First-principles data

compound; space group; case; method; remark; result
BAsO3; P212121; -; HSE06+D3; -; energy of formation -1.81 eV per atom
Hf3Al2Ge2; Immm; -; PBEsol; -; "shear modulus 69 GPa; Young's modulus 175 GPa"
LaPtAl3; I4mm; -; r2SCAN; -; "ratio of the second-greatest to the greatest of the three principal plasma energies 1; share of sunlight that a flat surface absorbs 40 %; transmittance of daylight through a film 10 nm thick 28 %; plasmonic quality −ε1/ε2 at 633 nm 0.32; reflectance at 633 nm 60 %; contrast of the reflectance between polarisations at 633 nm 11 points"
aluminum orthoarsenate; Cmmm; wavelength: 589; HSE06 with independent particles, at 589 nm; -; "refractive index at 589 nm, if that lies below the direct gap, on HSE06's bands 1.87; birefringence at 589 nm, if that lies below the direct gap, on HSE06's bands 0.092"
Sr2Fe2O5; Ima2; -; r2SCAN; -; net moment 0.00 μB per atom
Ti7Ta5C9; Cm; -; r2SCAN; -; "shear modulus 179 GPa; Young's modulus 434 GPa"
Li4ScTi3O8; P-4m2; -; r2SCAN; -; "contrast of the reflectance between polarisations at 633 nm 34 points; mean ε2 of the transitions between bands from 800 to 2500 nm 4.3; mean absorption of a small sphere in water from 700 to 1350 nm 37.3 μm² per μm³; mean absorption of a small sphere in water from 400 to 700 nm 11.6 μm² per μm³"
AlSnSbTe; R3m; -; r2SCAN+rVV10; -; "shear modulus 14 GPa; Young's modulus 34 GPa"
Ti4VSiB2; I4/mcm; -; r2SCAN; -; bulk modulus 169 GPa
Zn3SbTe2; P3m1; -; r2SCAN+rVV10; -; volume 27.9 Å³ per atom
Sr2AgHgCdV3O12; Ibca; temperature: 300; r2SCAN; -; lattice thermal conductivity along c at 300 K by the Boltzmann equation in r2SCAN 0.90 W/(m K)
perovskite ErGaO3; -; -; HSE06; 4f levels left out; "calculated least direct gap 5.82 eV; calculated band gap with spin-orbit coupling 5.80 eV"